How well do first-principles methods describe RhBiS (P213)?

Lattice constant a. Experiment gives 6.138 Å (pyrite-type derivative, 298 K). Calculations give 6.185 Å with DFT (r2SCAN) and 6.135 Å with hybrid DFT (HSE06).

Density. Measurements give 9.88 g/cm³ (pyrite-type derivative, 298 K, X-ray density). Calculations give 9.53 g/cm³ with DFT-PBE, 10.3 g/cm³ with HSE06+D3, 9.79 g/cm³ with r2SCAN+rVV10, 9.871 g/cm³ with hybrid DFT (HSE06), 9.78 g/cm³ with r2SCAN+D4 and 9.67 g/cm³ with DFT (r2SCAN).